monoclinic B2 Ba2 Cd1 O6 (C2/m), ε_[010] = +3%, uniaxial / evGW0@r²SCAN / calculated smallest direct gap: 5.632 eV
n = 2 Ruddlesden–Popper Sr3Ti2O7, biaxial ε∥ = -0.8%, (001) plane / AK13 / calculated smallest direct gap: 2.637 eV
rhombohedral Cl6 Cu2 In1 Tl1 (R-3), at 2 GPa / GW (G₀W₀@HSE06) / calculated smallest direct gap: 3.784 eV
In4AlP4Sb (Imm2) / HSE06 / calculated smallest direct gap: 0.965 eV